According to transition-state theory on optB88-vdW//r²SCAN+rVV10 (no better than guessing on published processes), the initial uptake of tricarbonyl(trimethylenemethane)ruthenium after the inhibitor N,N-dimethylaniline (100 Pa; a full layer wherever it stays) on bare TiN(100) versus amorphous SiO2 with 4.1 OH per nm² (precursor at 10 Pa) (remark: r2SCAN+rVV10 missed its lab check on sticking probabilities; first steps on ideal surfaces, not a film's selectivity; one patch of a glass that a learned potential made; the limits are for a further step that takes 1 s or no time; the reference surface relaxed to a lower form; the slab has a lower form; this approach missed its lab check on selectivity) has a log₁₀ of uptake rate on TiN(100) over SiO$_2$ (lower limit, 150 °C) of 2.8, a log₁₀ of uptake rate on TiN(100) over SiO$_2$ (lower limit, 250 °C) of -0.2, a log₁₀ of uptake rate on TiN(100) over SiO$_2$ (lower limit, 350 °C) of -2.0, an upper bound of the log10 uptake-rate ratio of TiN(100) to SiO$_2$ at 150 °C of 4.6, an upper bound of the log10 uptake-rate ratio of TiN(100) to SiO$_2$ at 250 °C of 6.3 and an upper bound of the log10 uptake-rate ratio of TiN(100) to SiO$_2$ at 350 °C of 7.2.